Task: estimate the r²SCAN result for Hg2CdZnS4 (space group No. 121).
Answer: formation energy -0.5 eV per atom

Q: What does r2SCAN+rVV10 give for Bi2Se2S (space group No. 62)?
A: The formation energy is -0.4 eV per atom.

Task: estimate the r²SCAN result for CuAl3Sb2Te2 (space group P-4m2).
Answer: formation energy -0.3 eV per atom

Task: estimate the r²SCAN result for Sc2GeS (space group No. 166).
Answer: formation energy -1.5 eV per atom

Q: What does r²SCAN give for Fe3Al2Ge (space group No. 164)?
A: The formation energy is -0.1 eV per atom.

Task: estimate the r²SCAN result for Hf2N2Se (space group No. 164).
Answer: formation energy -1.9 eV per atom

Task: estimate the HSE06+D3 result for Sb2Se2S (space group No. 166).
Answer: formation energy -0.3 eV per atom

Q: What does r²SCAN give for Y2IrGe (space group No. 38)?
A: The formation energy is -0.9 eV per atom.

Q: What does r²SCAN give for ScAs5O14 (space group No. 62)?
A: The formation energy is -1.5 eV per atom.

Task: estimate the r²SCAN result for La2Al2Pb3 (space group C2/m).
Answer: formation energy -0.4 eV per atom

Task: estimate the r²SCAN result for TlPb (space group No. 123).
Answer: formation energy 0.0 eV per atom

Q: What does r2SCAN+U give for Cs2NaFeF6 (space group No. 225)?
A: The formation energy is -3.0 eV per atom.